Calculations on a Zn atom (bonded to 4 O and 1 H; to 4 O without the defect; 2.24 Å from the defect) at interstitial H (charge -1; as H on metal; nearest metals Zn at 1.6 Å, Ga at 2.0 Å, Zn at 2.2 Å, Zn at 2.8 Å and Ga at 2.9 Å) in a-InGaZnO4 (cooling rate 3 K/ps) with HSE06 on r²SCAN geometries (remark: such values missed their lab check; a learned potential made the glass; usually not the lowest form at this charge) yield a quadrupole coupling C_Q of ⁶⁷Zn of 33.4 MHz.